Relaxed structures from a DFT study of Ge on Si's site at the C core of the 90° Shockley partial in SiC (F-43m)

They can include metastable forms and reference structures, such as a clean host or a free molecule. Learned potentials proposed many of the starting structures, and made any amorphous part.

The defect in the dipole's cell (C288GeSi287, charge +2), relaxed in r2SCAN:
576
Lattice="15.0888 -15.1411 0.0158 16.9147 15.1411 -0.0209 0 0 12.3218" pbc="T T T"
C 8.444 -7.88 0.015
Si 15.607 -7.254 0.006
C 15.643 -5.363 0.005
C 20.928 -5.381 0.008
Si 22.702 -4.785 0.023
Si 6.601 -4.705 0.01
Si 12.089 -4.72 0.003
Si 17.431 -4.735 0.004
C 22.755 -2.9 0.026
C 27.849 -2.917 0.004
C 6.528 -2.806 0.005
C 12.186 -2.823 0.003
C 17.532 -2.845 0.001
Si 2.88 -2.202 0.007
Si 14.029 -2.202 0.004
C 2.635 -0.31 0.021
C 14.278 -0.315 0.006
Si 6.044 0.374 0.027
C 16.273 2.211 -0.002
C 27.275 2.161 -0.001
Si 18.081 2.843 -0.005
Si 12.826 2.904 -0.001
C 18.153 4.733 0
C 23.549 4.692 0.022
C 12.864 4.764 0.005
Si 25.354 5.333 0.001
Si 14.631 5.38 0.002
Si 19.951 5.353 0.004
C 9.341 7.243 -0.001
C 14.636 7.255 0.005
C 19.967 7.253 0.001
Si 11.106 7.857 0.021
Si 16.402 7.888 -0.001
Si 21.756 7.884 0.005
C 11.082 9.718 0.049
C 16.366 9.776 -0.006
C 21.733 9.79 -0.005
Si 12.83 10.356 0.004
Si 18.13 10.407 -0.009
C 18.037 12.3 -0.018
Si 10.933 0.506 0.11
Si 23.548 2.77 0.055
Si 24.53 -2.327 0.167
C 25.101 -0.513 0.567
Si 8.784 0.517 1.199
C 26.609 -0.498 1.3
C 13.057 -12.934 1.542
Si 14.815 -12.293 1.547
C 14.74 -10.405 1.546
C 20.032 -10.366 1.532
Si 11.135 -9.799 1.549
Si 16.504 -9.768 1.546
C 11.132 -7.883 1.546
C 16.491 -7.885 1.545
C 21.777 -7.881 1.54
Si 12.93 -7.254 1.547
Si 18.26 -7.25 1.545
C 12.965 -5.351 1.548
C 18.289 -5.372 1.544
C 7.55 -5.3 1.546
Si 20.063 -4.757 1.547
Si 9.365 -4.672 1.512
Si 14.771 -4.732 1.547
C 20.139 -2.877 1.541
C 14.873 -2.837 1.548
C 9.404 -2.734 1.458
Si 11.324 -2.164 1.528
Si 16.693 -2.207 1.54
C 22.107 -0.404 1.493
C 16.926 -0.319 1.526
Si 18.756 0.31 1.5
Si 30.177 0.314 1.505
C 3.263 2.23 1.532
C 13.64 2.223 1.541
C 18.958 2.198 1.528
C 8.446 2.319 1.473
Si 26.282 2.744 1.546
Si 20.798 2.803 1.533
Si 4.979 2.912 1.514
Si 15.427 2.855 1.54
Si 10.202 2.954 1.531
C 15.493 4.738 1.542
C 20.847 4.709 1.542
C 26.251 4.678 1.535
C 10.218 4.795 1.54
Si 6.696 5.408 1.511
Si 11.991 5.386 1.546
Si 17.276 5.369 1.54
C 17.291 7.259 1.54
C 22.667 7.254 1.547
Si 13.75 7.875 1.547
Si 19.072 7.889 1.539
C 13.716 9.75 1.547
C 19.043 9.787 1.534
Si 15.465 10.396 1.535
Si 20.821 10.424 1.534
C 15.376 12.282 1.521
Si 17.114 12.928 1.52
C 16.901 14.821 1.512
Si 23.548 -7.289 1.552
Si 7.545 -7.237 1.557
C 23.543 -5.445 1.561
Si 25.292 -4.832 1.628
C 3.828 -2.816 1.553
Si 21.912 -2.284 1.555
Si 26.97 -2.33 1.553
Si 5.609 -2.158 1.566
C 5.337 -0.265 1.608
C 11.714 -0.295 1.586
Si 3.471 0.349 1.559
Si 13.491 0.341 1.554
C 24.404 2.181 1.647
Si 22.654 5.33 1.565
C 11.989 7.244 1.557
C 25.261 -2.987 1.723
Ge 23.929 0.236 1.887
C 9.086 -0.279 2.93
Si 8.59 -2.121 3.033
C 29.284 -0.336 3.005
Si 21.321 0.264 3.026
Si 27.401 0.266 2.954
Si 7.579 2.959 3.022
C 7.58 4.802 3.047
C 15.718 -12.926 3.086
Si 17.462 -12.28 3.089
C 12.053 -10.421 3.086
C 17.396 -10.401 3.086
Si 13.834 -9.781 3.086
Si 19.147 -9.756 3.082
C 8.443 -7.882 3.095
C 13.823 -7.886 3.086
C 19.132 -7.889 3.084
Si 15.607 -7.256 3.085
Si 20.894 -7.272 3.082
Si 10.237 -7.235 3.084
C 15.643 -5.366 3.085
C 20.901 -5.419 3.087
C 10.256 -5.303 3.073
Si 22.667 -4.848 3.094
Si 6.652 -4.651 3.092
Si 12.079 -4.709 3.087
Si 17.429 -4.737 3.084
C 22.667 -3.025 3.093
C 27.852 -2.903 3.1
C 12.157 -2.804 3.095
C 17.527 -2.849 3.082
C 6.648 -2.674 3.09
Si 2.87 -2.204 3.086
Si 14.019 -2.197 3.09
Si 19.319 -2.227 3.08
C 2.635 -0.309 3.085
C 14.276 -0.31 3.105
C 19.528 -0.339 3.063
Si 0.823 0.326 3.068
Si 16.099 0.326 3.082
Si 10.866 0.361 3.102
C 11.013 2.241 3.065
C 16.279 2.212 3.077
C 21.661 2.154 3.095
C 27.247 2.165 3.059
C 5.828 2.345 3.066
Si 18.087 2.841 3.073
Si 29.035 2.82 3.057
Si 12.792 2.863 3.078
C 12.846 4.737 3.084
C 18.158 4.735 3.078
C 23.545 4.692 3.13
Si 25.354 5.33 3.084
Si 9.344 5.406 3.076
Si 14.621 5.367 3.082
Si 19.957 5.356 3.081
C 14.63 7.246 3.085
C 9.339 7.253 3.084
C 19.977 7.264 3.079
Si 11.109 7.85 3.102
Si 16.398 7.883 3.08
Si 21.771 7.901 3.084
C 11.093 9.7 3.129
C 16.362 9.771 3.075
C 21.763 9.828 3.074
Si 12.829 10.359 3.094
Si 18.126 10.404 3.072
C 18.031 12.296 3.062
Si 14.468 12.917 3.053
Si 5.991 0.506 3.186
Si 23.536 2.773 3.184
Si 24.348 -2.358 3.287
C 23.816 -0.554 3.82
Si 8.127 0.522 4.283
C 22.286 -0.51 4.418
C 26.729 -0.382 4.54
C 13.042 -12.938 4.618
Si 14.808 -12.298 4.624
C 14.736 -10.409 4.627
C 20.032 -10.364 4.63
Si 11.149 -9.783 4.627
Si 16.502 -9.771 4.626
C 11.14 -7.873 4.623
C 16.488 -7.888 4.626
C 21.779 -7.88 4.623
Si 12.934 -7.25 4.625
Si 18.257 -7.254 4.624
Si 23.548 -7.281 4.64
Si 7.543 -7.238 4.636
C 12.969 -5.351 4.623
C 18.284 -5.378 4.625
C 23.545 -5.43 4.646
C 7.549 -5.303 4.633
Si 20.058 -4.769 4.625
Si 9.363 -4.674 4.626
Si 14.773 -4.732 4.625
C 20.126 -2.898 4.624
C 3.815 -2.829 4.621
C 14.876 -2.84 4.625
C 9.4 -2.736 4.627
Si 21.895 -2.336 4.616
Si 26.96 -2.275 4.629
Si 5.585 -2.162 4.626
Si 16.692 -2.207 4.622
C 16.92 -0.319 4.622
Si 3.424 0.347 4.635
Si 13.442 0.345 4.645
Si 18.73 0.315 4.607
Si 30.153 0.311 4.565
C 3.259 2.231 4.617
C 13.631 2.223 4.621
C 18.944 2.204 4.617
C 8.437 2.322 4.559
Si 20.776 2.818 4.62
Si 26.34 2.806 4.632
Si 4.979 2.916 4.622
Si 10.197 2.915 4.599
Si 15.425 2.851 4.618
C 15.492 4.736 4.621
C 20.838 4.719 4.626
C 26.28 4.711 4.619
C 10.215 4.771 4.611
Si 22.646 5.342 4.649
Si 6.698 5.407 4.598
Si 11.986 5.377 4.626
Si 17.276 5.366 4.619
C 11.988 7.237 4.639
C 17.29 7.256 4.619
C 22.663 7.261 4.63
Si 13.75 7.87 4.627
Si 19.071 7.884 4.619
C 13.719 9.742 4.627
C 19.04 9.781 4.612
Si 15.464 10.396 4.614
Si 20.817 10.416 4.612
C 15.374 12.287 4.599
Si 17.113 12.93 4.598
C 16.896 14.823 4.579
Si 25.304 -4.83 4.687
C 25.283 -2.984 4.746
Si 11.292 -2.164 4.652
C 5.201 -0.287 4.674
C 11.571 -0.274 4.691
C 24.558 2.142 4.737
Si 24.989 0.26 4.974
C 7.825 -0.289 5.998
Si 8.323 -2.156 6.106
C 19.621 -0.34 6.106
C 29.366 -0.34 6.12
Si 21.503 0.256 6.052
Si 27.568 0.262 6.075
C 21.687 2.155 6.137
C 5.874 2.258 6.147
Si 7.583 2.945 6.11
C 7.579 4.792 6.132
C 18.037 12.3 6.143
Si 14.473 12.907 6.14
C 15.713 -12.926 6.166
Si 17.457 -12.279 6.17
C 12.055 -10.415 6.169
C 17.397 -10.397 6.167
Si 13.835 -9.778 6.168
Si 19.147 -9.739 6.163
C 8.442 -7.883 6.176
C 13.823 -7.883 6.167
C 19.138 -7.87 6.164
Si 15.607 -7.254 6.167
Si 20.907 -7.251 6.164
Si 10.24 -7.246 6.164
C 15.642 -5.363 6.167
C 20.928 -5.382 6.168
C 10.27 -5.329 6.153
Si 22.701 -4.785 6.185
Si 6.601 -4.705 6.171
Si 12.088 -4.721 6.164
Si 17.43 -4.735 6.165
C 22.753 -2.901 6.186
C 27.849 -2.916 6.166
C 6.528 -2.806 6.166
C 12.186 -2.823 6.164
C 17.531 -2.845 6.163
Si 2.88 -2.202 6.168
Si 14.028 -2.202 6.166
Si 19.331 -2.223 6.156
C 2.634 -0.31 6.181
C 14.277 -0.315 6.167
Si 0.813 0.326 6.155
Si 16.087 0.325 6.156
Si 6.043 0.374 6.186
C 16.273 2.212 6.16
C 27.27 2.156 6.161
C 11.061 2.342 6.155
Si 18.08 2.844 6.156
Si 23.543 2.755 6.223
Si 29.044 2.83 6.15
Si 12.826 2.904 6.16
C 18.152 4.734 6.161
C 23.548 4.682 6.187
C 12.864 4.764 6.166
Si 25.351 5.327 6.163
Si 9.345 5.394 6.15
Si 14.631 5.38 6.163
Si 19.95 5.353 6.165
C 9.341 7.242 6.16
C 14.636 7.255 6.166
C 19.967 7.253 6.162
Si 11.107 7.854 6.182
Si 16.402 7.888 6.159
Si 21.755 7.884 6.167
C 11.085 9.712 6.21
C 16.366 9.775 6.155
C 21.732 9.79 6.156
Si 12.83 10.356 6.166
Si 18.13 10.407 6.152
Si 24.525 -2.323 6.332
Si 10.931 0.506 6.272
C 25.067 -0.498 6.778
Si 8.785 0.517 7.358
C 26.599 -0.494 7.476
C 9.404 -2.734 7.62
C 8.446 2.319 7.634
C 13.057 -12.935 7.702
Si 14.815 -12.293 7.707
C 14.74 -10.405 7.707
C 20.032 -10.366 7.693
Si 11.131 -9.806 7.71
Si 16.505 -9.768 7.707
C 11.13 -7.887 7.707
C 16.492 -7.884 7.706
C 21.777 -7.881 7.701
Si 12.929 -7.256 7.708
Si 23.548 -7.289 7.713
Si 7.544 -7.239 7.718
Si 18.261 -7.249 7.706
C 12.964 -5.353 7.709
C 18.291 -5.369 7.705
C 23.544 -5.445 7.721
C 7.549 -5.301 7.707
Si 20.067 -4.752 7.708
Si 9.365 -4.673 7.673
Si 14.771 -4.732 7.708
C 20.147 -2.87 7.702
C 3.828 -2.815 7.714
C 14.873 -2.837 7.71
Si 21.924 -2.273 7.715
Si 26.969 -2.33 7.715
Si 5.609 -2.158 7.726
Si 11.323 -2.165 7.689
Si 16.693 -2.206 7.702
C 22.169 -0.383 7.651
C 11.714 -0.295 7.747
C 16.926 -0.319 7.688
Si 3.47 0.349 7.719
Si 13.49 0.341 7.716
Si 18.757 0.311 7.661
Si 30.178 0.314 7.665
C 3.263 2.23 7.692
C 13.64 2.223 7.702
C 18.956 2.199 7.689
Si 26.27 2.726 7.709
Si 20.795 2.803 7.694
Si 4.979 2.913 7.675
Si 15.426 2.855 7.701
Si 10.202 2.954 7.692
C 15.493 4.738 7.703
C 20.845 4.709 7.703
C 26.244 4.665 7.697
C 10.218 4.795 7.701
Si 22.653 5.326 7.726
Si 6.696 5.409 7.672
Si 11.991 5.385 7.707
Si 17.276 5.369 7.701
C 11.99 7.242 7.718
C 17.291 7.26 7.701
C 22.667 7.251 7.708
Si 13.75 7.875 7.708
Si 19.072 7.889 7.7
C 13.717 9.75 7.708
C 19.043 9.787 7.695
Si 15.465 10.395 7.695
Si 20.821 10.425 7.695
C 15.376 12.282 7.681
Si 17.114 12.928 7.681
C 16.902 14.821 7.672
Si 25.294 -4.837 7.787
C 5.337 -0.265 7.768
C 24.383 2.107 7.814
C 25.266 -2.995 7.877
Si 23.919 0.232 8.033
C 9.085 -0.279 9.091
Si 27.411 0.266 9.115
C 15.719 -12.925 9.246
Si 17.462 -12.279 9.25
C 12.053 -10.421 9.247
C 17.397 -10.4 9.247
Si 13.834 -9.781 9.246
Si 19.148 -9.755 9.243
C 13.824 -7.886 9.247
C 19.133 -7.887 9.245
Si 15.607 -7.255 9.246
Si 20.896 -7.27 9.243
Si 10.236 -7.237 9.245
C 15.644 -5.365 9.246
C 20.904 -5.416 9.247
C 10.255 -5.304 9.234
Si 12.079 -4.709 9.248
Si 17.431 -4.735 9.245
C 17.531 -2.848 9.243
Si 2.87 -2.203 9.247
Si 19.325 -2.224 9.24
Si 8.589 -2.122 9.194
C 2.637 -0.309 9.246
C 19.541 -0.336 9.218
C 29.29 -0.336 9.165
Si 0.824 0.327 9.228
Si 16.098 0.327 9.242
Si 21.34 0.268 9.182
C 11.013 2.242 9.226
C 16.279 2.212 9.239
C 27.248 2.164 9.22
C 5.828 2.345 9.227
Si 18.087 2.842 9.234
Si 29.035 2.82 9.217
Si 12.792 2.863 9.239
Si 7.58 2.959 9.183
C 12.846 4.737 9.246
C 18.157 4.735 9.239
C 7.58 4.802 9.208
Si 25.352 5.325 9.245
Si 9.344 5.407 9.237
Si 14.621 5.367 9.243
Si 19.957 5.356 9.242
C 14.63 7.246 9.246
C 9.339 7.253 9.245
C 19.977 7.264 9.24
Si 16.398 7.883 9.241
Si 21.771 7.901 9.244
C 16.363 9.771 9.236
C 21.763 9.828 9.235
Si 18.126 10.404 9.233
C 18.031 12.296 9.222
Si 14.47 12.916 9.213
C 8.442 -7.885 9.255
Si 22.671 -4.844 9.254
Si 6.652 -4.651 9.253
C 22.676 -3.019 9.251
C 27.854 -2.904 9.26
C 12.157 -2.805 9.256
C 6.648 -2.674 9.251
Si 14.019 -2.197 9.251
C 14.276 -0.309 9.266
Si 10.865 0.361 9.263
Si 5.99 0.506 9.345
C 21.657 2.156 9.257
Si 23.534 2.757 9.343
C 23.545 4.682 9.287
Si 11.11 7.85 9.263
C 11.094 9.699 9.29
Si 12.83 10.359 9.254
Si 24.358 -2.348 9.428
C 23.845 -0.513 9.893
Si 8.129 0.523 10.446
C 22.303 -0.502 10.569
C 26.747 -0.38 10.697
Si 30.158 0.311 10.725
C 8.437 2.322 10.72
C 16.899 14.824 10.739
C 13.043 -12.937 10.778
Si 14.809 -12.297 10.784
C 14.737 -10.408 10.787
C 20.032 -10.364 10.791
Si 11.151 -9.782 10.788
Si 16.503 -9.771 10.787
C 11.14 -7.873 10.784
C 16.489 -7.886 10.787
C 21.779 -7.879 10.784
Si 18.258 -7.253 10.785
Si 23.548 -7.279 10.8
Si 7.543 -7.238 10.796
Si 12.935 -7.25 10.785
C 12.969 -5.351 10.783
C 18.287 -5.376 10.786
C 23.546 -5.428 10.807
C 7.549 -5.303 10.793
Si 20.061 -4.766 10.785
Si 25.304 -4.826 10.844
Si 9.363 -4.674 10.786
Si 14.774 -4.731 10.785
C 20.134 -2.893 10.783
C 3.815 -2.829 10.782
C 14.877 -2.84 10.785
C 9.399 -2.736 10.787
Si 21.908 -2.329 10.774
Si 26.963 -2.272 10.789
Si 5.586 -2.163 10.787
Si 11.292 -2.164 10.812
Si 16.694 -2.206 10.782
C 5.203 -0.287 10.835
C 16.922 -0.319 10.78
Si 3.424 0.347 10.796
Si 13.443 0.345 10.806
Si 18.734 0.316 10.762
C 3.259 2.231 10.778
C 13.631 2.223 10.783
C 18.945 2.204 10.778
Si 20.777 2.818 10.782
Si 26.343 2.809 10.793
Si 4.979 2.917 10.783
Si 10.197 2.916 10.76
Si 15.425 2.851 10.779
C 15.492 4.736 10.782
C 20.839 4.719 10.787
C 26.281 4.713 10.779
C 10.215 4.771 10.772
Si 22.647 5.342 10.806
Si 6.698 5.408 10.759
Si 11.986 5.377 10.788
Si 17.276 5.366 10.78
C 11.988 7.238 10.8
C 17.29 7.256 10.78
C 22.663 7.261 10.788
Si 13.75 7.87 10.788
Si 19.071 7.885 10.78
C 13.719 9.742 10.788
C 19.04 9.781 10.773
Si 15.465 10.396 10.775
Si 20.817 10.417 10.773
C 15.375 12.287 10.76
Si 17.114 12.93 10.759
C 25.282 -2.977 10.898
C 11.571 -0.274 10.852
C 24.561 2.145 10.896
Si 25.001 0.262 11.101
C 7.826 -0.289 12.161
Si 21.501 0.258 12.209
Si 27.579 0.266 12.232
C 15.714 -12.926 12.327
Si 17.457 -12.279 12.331
C 12.057 -10.412 12.329
C 17.397 -10.396 12.328
Si 13.837 -9.777 12.329
Si 19.147 -9.739 12.324
C 13.824 -7.881 12.328
C 19.138 -7.87 12.325
Si 20.907 -7.251 12.325
Si 10.241 -7.244 12.325
C 10.27 -5.328 12.314
Si 8.324 -2.156 12.267
Si 19.332 -2.223 12.314
C 19.618 -0.339 12.261
C 29.373 -0.339 12.279
Si 0.813 0.326 12.316
Si 16.089 0.325 12.315
C 21.693 2.157 12.3
C 5.874 2.258 12.308
C 11.06 2.342 12.316
Si 29.047 2.832 12.31
Si 7.584 2.946 12.271
C 7.579 4.792 12.293
Si 9.345 5.395 12.311
Si 14.474 12.908 12.3
